Calculated properties

ordered W0.5Mo0.5Co3 (P-6m2, #187) (+3.6% shear strain between [1-100] and [0001]) was studied in PBEsol, where its mean nearest-neighbour distance equals 2.439 angstrom, its shortest center-to-vertex distance in the W coordination polyhedron equals 2.476 angstrom and its longest W–neighbour distance in the first coordination sphere equals 2.559 angstrom. Within r2SCAN, Hf4CN3 (Pm-3m, #221) (-0.5% biaxial strain in the (001) plane) is found to have a N(E) within ~0.2 eV of E_F of 0.256 states/eV per atom, an E_strained − E_unstrained of 1.339 meV atom⁻¹ and a mean in-plane normal stress in the tension-positive convention of -3.474 GPa. Within LDA, InTlSe2 (I4/mcm) (on the lattice of InScSe2) is found to have a N(E) within ~0.2 eV of E_F of 0.251 states/eV per atom. Within revPBE, Ga2AgZr6 (P-62m, #189) (on the lattice of Zr6CoGa2) is found to have a calculated band gap of 0.00 eV. vacancy-ordered double perovskite Cs2PtCl6 (Fm-3m) was studied in r2SCAN, where its low-frequency dielectric constant equals 5.0. Ca4ZnO5 (I4/mmm) (+0.8% uniaxial strain along [001]) was studied in PBE, where its mean lateral strain ε_lat equals -0.200 %. Cd2Fe3Mn3 (P-6m2, #187) was studied in LDA, where its magnetic moment per atom equals 0.86 μB/atom. Ga2CdAs2 (Cmmm, #65) (at 4 GPa) was studied in r2SCAN+D3(BJ), where its lattice constant a equals 3.716 angstrom, its unit-cell parameter b equals 19.13 angstrom, its lattice parameter c equals 2.688 angstrom, its ρ_calc equals 6.981 g cm⁻³, its mean nearest-neighbour distance equals 2.583 angstrom and its shortest center-to-vertex distance in the Ga coordination polyhedron equals 2.557 angstrom. Within PBEsol, NbTaO5 (Pmc2_1, #26) (remark: doubtful) is found to have a hole effective mass (harmonic mean over directions) of 4.824 m0. Within PBE+D3(BJ), Al2In2PSb3 (P3m1, #156) (on the lattice of In2Ga2PSb3) is found to have a calculated band gap of 0.00 eV. Ga3AlIn2N6 (P31m) (-1.5% uniaxial strain along [1-100]) was studied in GFN1-xTB (tight binding), where its E_strained − E_unstrained equals 1.136 meV atom⁻¹ and its uniaxial stress σ (positive in tension) equals -1.752 GPa. α-NaS (+3% uniaxial strain along [11-20]) was studied in PBE, where its calculated direct band gap equals 1.735 eV.